r²SCAN+rVV10+SOC predicts that Nb2IrPtSi2 (Pmc21) (1 + 1 superlattice) has an electronic density of states near the Fermi level (within about 0.4 eV) of 0.444 states/eV per atom.